DFT results

crystal	space group	method	incompressibility [GPa]
zinc hafnium nitride (ZnHfN2)	Pna21	r²SCAN	152